Calculated properties

Compound	Space group	Functional	Width of the transparency window above the lowest plasmon [eV]	Hyperbolic bandwidth [eV]	C* value in CIELAB colour space	Perceptual lightness L*	CIELAB a*	b* color value (+ yellow, − blue)
CaY$_{7}$Bi$_{2}$Se$_{6}$	Fm$\bar{3}$m	r²SCAN+rVV10	0.00	0.00	13	44	1	-13
Nd3ON2	P-3m1	r²SCAN	0.67	0.05	49	36	47	-14
ZrTa3S8	Pmma	r²SCAN	0.00	0.00	6	55	1	-6
Tm$_{3}$S$_{4}$	I4/mmm	r²SCAN+rVV10	0.96	0.31	14	42	-5	-13